Calculated properties

Formula, Space group, Case, Method, Remark, Result
Li2CoW2O8, "P-1, No. 2", -, r2SCAN+U, -, mean vibrational wavenumber of the Li sublattice 355 cm-1; mean vibrational wavenumber of the Co sublattice 199 cm-1; mean vibrational wavenumber of the W sublattice 198 cm-1; mean vibrational wavenumber of the O sublattice 476 cm-1
SrSnSiS4, P21/m, -, DFT-r2SCAN, has imaginary modes, most negative phonon frequency -72 cm-1; maximum phonon frequency 599 cm-1; maximum longitudinal phonon frequency at the Gamma point 599 cm-1
3R-MoSeS, -, at T = 300 K, r2SCAN+rVV10, -, lattice thermal conductivity along the a axis 68 W m⁻¹ K⁻¹; κ_lat (b axis) 68 W m⁻¹ K⁻¹; lattice thermal conductivity along [001] 3.3 W m⁻¹ K⁻¹
BaSn, "Cmcm, No. 63", electron transport, r2SCAN with spin–orbit coupling, "The undoped crystal's own electrons and holes change the coefficient by 10 μV/K or more up to 10²¹ per cm³ at 300 K, up to 10²¹ at 600 K and up to 10²¹ at 900 K, and the second set's often at heavier doping and lower temperature too. Those values hang on the overlap, and on giving electrons and holes the same relaxation time. r2SCAN can close a real gap. HSE06 gives these bands no gap", maximum power factor divided by relaxation time at 300 K 1.8 ×10¹⁰ W/(m K² s); maximum power factor divided by relaxation time at 600 K 8.8 ×10¹⁰ W/(m K² s); maximum power factor divided by relaxation time at 900 K 15 ×10¹⁰ W/(m K² s)